[r2SCAN+rVV10] monoclinic PtSnO₄ (C2/m, #12), atomically thin sheet, 2 layers: ionization energy = 7.64 eV
[DFT (r2SCAN)] hexagonal Al₃Ti₆C₂N (P6₃22, #182): density of states within about 0.4 eV of the Fermi level = 0.390 states/eV per atom, energy of mixing from Ti2AlN and Ti2AlC in the P63/mmc structure = -12.36 meV/atom
[r2SCAN+D3(BJ)-ATM] trigonal sodium hexafluoroiridate(IV) (Na₂IrF₆) (P3̄1m, #162), neutral V_{Na}, 27-atom cell: calculated widest gap near the Fermi level = 2.459 eV, calculated gap between filled and empty levels = 0.000 eV
[DFT (PBEsol)] monoclinic Ni₇Sc₃B₂ (C2/m, #12), neutral Nᵢ, 36-atom cell, from the pure elements: formation energy = -0.21 eV
[DFT (r2SCAN)] tetragonal AuAsO₄ (I4̄, #82): volume = 13.6 Å³/atom
[DFT (PBEsol)] hexagonal Ti₆ZrSb₆ (P6/mmm, #191), (101̄1) facet, 4.3 Å film: work function = 4.35 eV
[hybrid DFT (HSE06)] orthorhombic Pd₅PtLa₂ (Pbam, #55): density of states within about 0.4 eV of the Fermi level = 0.212 states/eV per atom
[OFR2] cubic CoV (Pm3̄m, #221): net magnetic moment = 0.97 μB/atom
[DFT (PBEsol)] cubic U₃Sb₄ (I4̄3d, #220), Ta_{U}, 1 in 12: lattice constant a = 8.906 Å, mean distance from the doped site to its 8 nearest neighbours = 2.972 Å, change in volume per atom = -1.487 %
[rMS-RPBEl] tetragonal Pt₄Rh₄W (I4/mmm, #139), (110) facet, 11.5 Å film: work function = 4.97 eV
[DFT (r2SCAN)] triclinic Cu₅Pt₄Ge (P1̄, #2), (100) facet, 8.5 Å film: surface energy = 1.74 J/m2
[DFT (PBEsol)] orthorhombic GaIn₃Ti₂Ca (Fmm2, #42): formation energy = -0.32 eV/atom
[DFT (PBEsol)] tetragonal W₂VGe₃Si₃ (I4mm, #107): elastic constant C33 = 432.3 GPa, elastic constant C44 = 186.9 GPa, Poisson's ratio (Hill average) = 0.180, longitudinal speed of sound in a polycrystal = 6.521 km/s, transverse speed of sound in a polycrystal = 4.075 km/s, elastic Debye temperature = 556.2 K
[DFT (PBEsol)] monoclinic Pt₃Co₈ (C2/m, #12), (100) facet, 7.8 Å film: work function = 4.79 eV
[MACE-MPA-0 (machine-learned potential)] hexagonal Pt₂Si₃ (P6₃/mmc, #194), Au_{Si} (4-fold site), 1 in 18: substitution energy = 1.01 eV
[DFT (r2SCAN)] rhombohedral ScYCSe (R3m, #160), neutral Xeᵢ, 64-atom cell, from the pure elements: formation energy = 9.28 eV
[DFT (LDA)] tetragonal ordered BeS₀.₅Se₀.₅ (P4̄m2, #115), P_{S}, 1 in 16 (remark: doubtful: the moment doesn't fit the electron count, so bands are partly filled on this k-mesh): net spin moment of the cell = 0.752 μB, largest spin moment on one atom = 0.164 μB
[r2SCAN+D3(BJ)] rhombohedral magnesium hafnate (MgHfO₃) (R3̄, #148), (101̄1) facet, 13.1 Å film: surface energy = 1.89 J/m2
[MVS] trigonal Bi₂ZnSr₆ (P31m, #157), neutral V_{Sr} (4-fold site), 27-atom cell (remark: doubtful: the average over energy may be far from the value at the Fermi level itself, and can even change the other way): density of states within about 0.4 eV of the Fermi level = 0.273 states/eV per atom
[DFT (PBEsol)] tetragonal Al₄Cu (I4/mmm, #139), (110) facet, 6.0 Å film (remark: doubtful): density of states within about 0.2 eV of the Fermi level = 0.464 states/eV per atom
[DFT (PBEsol)] cubic ordered AmAs₀.₇₅P₀.₂₅ (Pm3̄m, #221): density = 10.62 g/cm³, mean distance to the nearest neighbour = 2.884 Å, lattice constant a = 5.769 Å, mean distance from P to its 6 nearest neighbours = 2.884 Å, mean distance from As to its 6 nearest neighbours = 2.884 Å
[DFT (PBEsol)] cubic PdPtHfSc (F4̄3m, #216), neutral V_{Pt}, 32-atom cell: density of states within about 0.4 eV of the Fermi level = 0.875 states/eV per atom
[DFT (r2SCAN)] tetragonal Sr₄Sb₂O (I4mm, #107), (100) facet, 12.3 Å film: work function = 2.98 eV
[DFT (PBEsol)] tetragonal Ru₃VGe₂ (P4/mmm, #123): formation energy = -0.30 eV/atom